- Cu$_{2}$Cr$_{2}$B$_{2}$O$_{11}$ (C2/m): PBE density 2.77 g/cm³, energy above competing phases 68 meV/atom, cohesive energy 5.23 eV/atom
- BaNdMo$_{2}$O$_{6}$ (P4/mmm): PBE density 7.17 g/cm³, energy above competing phases 212 meV/atom, states at Fermi level 0.38 per eV per atom
- NOCl$_{2}$ (P-1): r2SCAN+D3 net magnetic moment 0.00 μB/atom
- CaPtH6 (F-43m): r²SCAN volume 11.2 Å³/atom
- Li$_{2}$TiO$_{3}$ (Immm): r²SCAN shear modulus 98.6 GPa, Young's modulus 239 GPa
- LiBeSi3N5 (P21): PBE net magnetic moment 0.00 μB/atom
- NpRu$_{2}$Si$_{2}$ (I4/mmm): r²SCAN density 9.81 g/cm³, energy above competing phases -159 meV/atom, cohesive energy 6.12 eV/atom, states at Fermi level 0.51 per eV per atom
- Cs$_{2}$Zn$_{3}$TeS$_{3}$ (C2/m): r2SCAN+rVV10 volume 27.3 Å³/atom